Within OFR2, Hf3Fe2Ni (P4/mmm) (+3% uniaxial strain along [100]) is found to have a volume of 15.3 Å³/atom. Cd2PtO4 (Pbam) (on the lattice of Ca2PtO4) was studied in DFT-r2SCAN, where its lowest optical phonon at the zone centre (negative if imaginary) equals 70.94 cm⁻¹. Within optB86b-vdW, Cu2Rh3Al5 (P4/mmm) (remark: doubtful: it includes the strain energy of another functional's geometry) is found to have a formation energy of -0.73 eV/atom. Within DFT-PBEsol, MgPt2In (P4/mmm) is found to have a formation energy of -0.67 eV/atom. Sn2In2STe4 (P-3m1) was studied in DFT (LDA), where its lowest optical phonon at the zone centre (negative if imaginary) equals -40.44 cm⁻¹. Within HISS, Cd2ZrO4 (Imma) (on the lattice of Mg2ZrO4) is found to have a calculated band gap of 4.53 eV. BSi2As (I-42d) was studied in TPSSh, where its calculated smallest direct gap equals 0.526 eV. InAl3P2Sb2 (P-4m2) was studied in AM05, where its mean electron effective mass equals 0.20 m_e. Ba2LaZrO6 (C2/m) was studied in PET-MAD-S 1.6 (machine-learned potential), where its lowest optical phonon at the zone centre (negative if imaginary) equals 64.40 cm⁻¹. Within DFT-HSE06, In2Al2N3As (Pm) (-3% biaxial strain in the (001) plane) is found to have a calculated band gap of 0.00 eV. Au4CuAl (Cmmm) was studied in DFT-r2SCAN, where its formation energy equals -0.20 eV/atom. Within DFT-HSE06, LaBiSc2O6 (R3) (on the lattice of LaBiAl2O6) is found to have a mean distance to the nearest neighbour of 1.994 Å and a mean distance from the Sc site to its 6 nearest neighbours of 1.956 Å. Na2PtI6 (R-3) was studied in HLE16, where its hole mass (harmonic mean over directions) equals 0.944 m_e. Pd3PtGe4 (Pm) was studied in DFT-r2SCAN, where its mean distance from the Ge site to its 6 nearest neighbours equals 2.582 Å. Within rev-vdW-DF2, CuNb2Sb3 (P-4m2) (+0.75% uniaxial strain along [001]) is found to have a volume of 20.0 Å³/atom. Within DFT-PBEsol, LaSi3 (Pmmn) is found to have a density of states within about 0.2 eV of the Fermi level of 0.471 states/eV per atom. Within PET-MAD-S 1.6 (machine-learned potential), PtZn3 (P6_3/mmc) is found to have a lowest optical phonon at the zone centre (negative if imaginary) of 69.22 cm⁻¹. Within DFT-r2SCAN, Zr5TaAu2 (P-4m2) is found to have a formation energy of -0.32 eV/atom. Within MACE-MPA-0 (machine-learned potential), Pb2Sn2HgS5 (Cm) (+0.75% biaxial strain in the (010) plane) is found to have an energy relative to the unstrained cell of 0.671 meV/atom and a mean in-plane stress, positive in tension of 0.535 GPa. Within SevenNet-0 (machine-learned potential), TiWNi2Zn2 (P-3m1) (remark: without LO-TO splitting) is found to have a highest zone-center phonon frequency of 220 cm-1. Ca2CdZnSe2S2 (C2) was studied in vdW-DF, where its mean electron effective mass equals 0.23 m_e. Sr2NiCuSb2 (P-6m2) was studied in HISS+SOC, where its density of states within about 0.2 eV of the Fermi level equals 0.203 states/eV per atom. VCu2 (Immm) was studied in PET-OMat-S (machine-learned potential), where its lowest optical phonon at the zone centre (negative if imaginary) equals 140.9 cm⁻¹. Within r2SCAN+D3(BJ), W2Re2S7Se (P3m1) is found to have a density of 7.982 g/cm³, a mean distance to the nearest neighbour of 2.405 Å, a lattice constant a of 3.181 Å, a lattice constant c of 24.77 Å and a mean distance from the Re site to its 6 nearest neighbours of 2.419 Å. CuV2O6 (P-1) (+1% uniaxial strain along [001]) was studied in HSEsol, where its calculated band gap equals 3.39 eV. Within DFT-HSE06, Sc4CSe3 (Cmmm) is found to have a calculated band gap of 0.00 eV. Within DFT-PBEsol, PtPd2Ga (P4/mmm) is found to have an elastic constant C13 of 182.2 GPa, an elastic constant C33 of 268.6 GPa, an elastic constant C44 of 91.67 GPa, a Poisson's ratio (Hill average) of 0.360, a longitudinal speed of sound in a polycrystal of 4.638 km/s and a transverse speed of sound in a polycrystal of 2.169 km/s. Within PET-OMAD-S (machine-learned potential), ZnAlBiS (R3m) is found to have a shear modulus (Hill average) of 21.57 GPa, a Young's modulus (Hill average) of 56.37 GPa, an elastic constant C11 of 77.25 GPa, an elastic constant C12 of 35.63 GPa, an elastic constant C13 of 27.55 GPa and an elastic constant C33 of 102.5 GPa. Within DFT-r2SCAN, GdY3Ir6Ga2 (R3m) is found to have a volume of 17.9 Å³/atom. Within DFT-r2SCAN, ordered Mg0.75Cd0.25Se (Cm) is found to have a bulk modulus of 51 GPa. Within DFT-r2SCAN, Na2ZnSiS2Se2 (Fmm2) (+2.4% biaxial strain in the (010) plane) is found to have a static dielectric constant of 7.8. SnPtS3Se (P3m1) was studied in r2SCAN+D3(BJ), where its lattice constant a equals 3.642 Å, its lattice constant c equals 11.30 Å, its density equals 6.253 g/cm³, its mean distance to the nearest neighbour equals 2.503 Å and its mean distance from Se to its 3 nearest neighbours equals 2.485 Å.